- L21 AlHfPd2: DFT (r2SCAN) E_form -0.83 eV atom⁻¹
- Zr11C10O2 [P-3m1, No. 164]: DFT (r2SCAN) E_form -1.32 eV atom⁻¹
- Cu14Ni2Te15 [Pm]: DFT (PBEsol) E_form 0.01 eV atom⁻¹
- PbIn6Hf(BO3)8 [R-3]: DFT (r2SCAN) E_form -2.36 eV atom⁻¹